{"formula": "regular Si–O bond, near-interface, SiO2 on 4H-SiC polar faces, model #3", "case": "0.2 Å into the amorphous SiO2 from interface 1, the Si face, (0001), of 4H-SiC against SiO2, total charge 0, reaction: Si-O + H2O → Si-OH + H-O", "xc": "DFT (r2SCAN)", "remark": "one path at one site in one model; a route with other bond changes is lower; HSE06 and r2SCAN have different tops; r2SCAN's zero-point terms may not suit the hybrids; not checked against measurements", "energy of the transition state relative to the neutral site alone and H2O in the gas [eV]": 1.61}